First-principles data

MgZn2O3 (P3m1), biaxial ε∥ = +0.75% in (0001) ∥ {111}_cubic | PBE | cell length a 3.295 Å | unit cell dimension c 7.933 Å